First-principles data

DFT (r2SCAN) gives amorphous SiO2/largely crystalline HfO2 with an oxide layer of 75% Ta and 25% Lu (remark: a learned potential made the glass) a threshold shift of 0.035 V, an added thickness of 3.111 Å and an energy per cation from its crystalline oxide of 0.155 eV.

r2SCAN+rVV10 predicts that a PtGe(001)/Cu2CdSiTe4(103) stack (remark: this method failed a lab check: work of separation) has a work of separation of 1.08 J/m².